Crystal; Space group; System; Method; Remark; Result
monoclinic CuSiS3; C2/m, No. 12; -; HSE; doubtful: it includes the strain energy of another functional's geometry; E_form -0.50 eV/atom
monoclinic Co2PdNi2; C2/m, No. 12; -; HSE; -; lowest q = 0 optical phonon frequency ν_opt (minus sign if imaginary) 137.3 1/cm
tetragonal Na4OBrI; I4mm, No. 107; -; MACE-MPA-0 (machine-learned potential); without LO-TO splitting; highest Γ-point phonon frequency 360 1/cm
In4N2AsSb; Pmm2; -; r²SCAN; without LO-TO splitting; highest Γ-point phonon frequency 431 1/cm
tetragonal TaTi3Ge2; I4mm, No. 107; -; r²SCAN; -; average DOS within approximately ±0.2 eV of the Fermi level 0.696 states/eV per atom
Al3P2As; P3m1; -; r²SCAN; -; "lattice parameter a 3.917 angstrom; c-axis lattice parameter 9.596 angstrom; density 2.837 g cm⁻³; average nearest-neighbor distance 2.382 angstrom; minimum first-shell distance around Al 2.369 angstrom; longest Al bond length in the first coordination shell 2.453 angstrom"
TaNb4W; C2/m; -; PBEsol+DMFT; -; "maximum PM-phase persistent d-shell moment 0.118 μ_B; max. instantaneous d moment 1.734 μ_B; ratio of the quasiparticle effective mass to the band mass 1.077"
monoclinic Mg2ZnC3N6; C2/m, No. 12; at 16 GPa; HSE; -; lowest q = 0 optical phonon frequency ν_opt (minus sign if imaginary) 154.8 1/cm
wolframite-type indium orthovanadate; -; +0.75% biaxial strain in the (100) plane; PET-OMat-S (machine-learned potential); -; "strain energy 0.926 meV/atom; ⟨σ∥⟩ (tension positive) 1.711 GPa"
orthorhombic Pt4AgTi3Cu2; Pmmm, No. 47; -; MACE-MPA-0 (machine-learned potential); -; volume 15.2 Å³/atom
tetragonal Rh5Cu; P4/mmm, No. 123; at 8 GPa; PET-OMat-S (machine-learned potential); without LO-TO splitting; highest Γ-point phonon frequency 261 1/cm
orthorhombic BeHg2O3; Imm2, No. 44; -; PBE0; -; computed Eg 1.12 eV
Ge3Ga3Sb3SeS2; P31m; +2% uniaxial strain along [11-20]; LDA; -; computed Eg 0.42 eV
rhombohedral Hg2Zn3S3Se2; R3m, No. 160; -; HSE; -; computed min. direct gap 0.968 eV
orthorhombic MgZnLa4N4; Cmmm, No. 65; -; r²SCAN; -; E_form -1.13 eV/atom
CaLa2Se3; P-3m1; -; HSE; -; E_form -2.19 eV/atom
trigonal Hf2TaSe4Te2; P3m1, No. 156; -; HSEsol+SOC; -; computed Eg 0.00 eV
rhombohedral Pt6SnPb5; R32, No. 155; -1.5% biaxial strain in the (0001) plane; PET-MAD-S 1.6 (machine-learned potential); -; "strain energy 5.232 meV/atom; ⟨σ∥⟩ (tension positive) -2.513 GPa"
Pb3Sn3S4Se2; P3m1; -; N12; doubtful: the gap is so narrow that the bands may be inverted; hole effective mass mh* harmonically averaged over directions 0.248 m₀
trigonal CaMn2As2; P-3m1, No. 164; +3% biaxial strain in the (0001) plane; HISS; not the ground state; volume 24.1 Å³/atom
tetragonal SrHg3Ga; I4mm, No. 107; -; HSE; -; average DOS within approximately ±0.2 eV of the Fermi level 0.372 states/eV per atom
monoclinic BaTiAs2O8; C2/m, No. 12; -; vdW-DF2; -; volume 15.9 Å³/atom
CoNi2; I4/mmm; +1% biaxial strain in the (001) plane; r²SCAN; -; "lattice parameter a 2.471 angstrom; c-axis lattice parameter 10.47 angstrom; density 9.162 g cm⁻³; average nearest-neighbor distance 2.464 angstrom; minimum first-shell distance around Ni 2.464 angstrom; longest Ni bond length in the first coordination shell 2.479 angstrom"
IrPt3Rh4; R-3m; at 4.5 GPa; r²SCAN; -; volume change -1.485 %